Calculations on the (100) surface plane of ZnP2 [Pna21] (4.6 Å film) with WC (remark: doubtful: it includes the strain energy of another functional's geometry) yield an E_surf of 0.65 J/m².
With PBEsol, we obtain for the (10-10) surface plane of TaAu5 [P-62m] (17.1 Å film) an E_surf of 1.52 J/m².
With HSE12s, we obtain for the (001) surface plane of ReAl12 [Im-3] (7.5 Å film) (remark: doubtful: it includes the strain energy of another functional's geometry) an E_surf of 1.26 J/m².
With LDA, we obtain for the (100) surface plane of Mg2Zn2Al [P4/mbm] (16.5 Å film) (remark: doubtful: it includes the strain energy of another functional's geometry) an E_surf of 1.12 J/m².
Calculations on the (110) surface plane of Nb4Ir5Zn [P4/mmm] (8.1 Å film) with r2SCAN yield an E_surf of 2.72 J/m².
With PBEsol, we obtain for the (100) surface plane of Fe3Ir [Pmmn] (8.0 Å film) (remark: doubtful) an E_surf of 2.83 J/m².
With HSE06, we obtain for the (110) surface plane of Ca2PtAu [P4/mmm] (12.4 Å film) (remark: doubtful: it includes the strain energy of another functional's geometry) an E_surf of 0.70 J/m².
Calculations on the (110) surface of Zr5Se4 [I4/m] (14.6 Å film) with r2SCAN yield an E_surf of 0.56 J/m².
Calculations on the (110) surface plane of Ba4MgIn [P4/mmm] (9.0 Å film) with r2SCAN yield an E_surf of 0.40 J/m².
With PET-OMat-S (machine-learned potential), we obtain for the (100) surface plane of SrAuP [Immm] (6.4 Å film) an E_surf of 0.74 J/m².
With LDA, we obtain for the (010) surface plane of InAl2NAs2 [Cm] (7.5 Å film) (remark: doubtful: it includes the strain energy of another functional's geometry) an E_surf of 0.70 J/m².
With HSE06, we obtain for the (11-20) surface of LaPtBi [P63mc] (4.7 Å film) (remark: doubtful: it includes the strain energy of another functional's geometry) an E_surf of 0.77 J/m².